Simulation summary

| crystal | system | method | remark | stable charge across the gap of amorphous InGaZn4O7 [e] |
|---|---|---|---|---|
| Ta substituting for Hf near the a-HfO2/a-InGaZn4O7 interface | z = 0.8 Å into a-HfO2 (z = 0 at interface 1), bonding neighbors: 5 O | HSE06 hybrid DFT | one site in one model; shallow levels aren't counted; includes a wider rearrangement of the stack | 1 |
| interstitial F near the interface of amorphous Al2O3 on amorphous InGaZn4O7 | 3.7 Å into the amorphous Al2O3 from interface 1, bonded to 1 Al at charge +1, bonded to 2 Al at charge -1 | TASK | one site in one model; shallow levels aren't counted | -1 |